Compound; Symmetry; Theory; Result
Ba2HgSbO6; Fm-3m; r2SCAN; magnetic moment 0.0 μB per atom
Os4Te3Se5; Pm; r²SCAN+rVV10, harmonic; "lowest phonon among the waves that double the cell (negative if imaginary) by r2SCAN 49 cm⁻¹; highest phonon at Γ without the LO shift by r2SCAN 278 cm⁻¹; lowest optical phonon at Γ (negative if imaginary) by r2SCAN 81 cm⁻¹; mean phonon frequency by r2SCAN 181 cm⁻¹; zero-point energy by r2SCAN 33.7 meV per atom; ratio of the lowest phonon gap's upper edge to its lower (1 if there is no gap) by r2SCAN 1"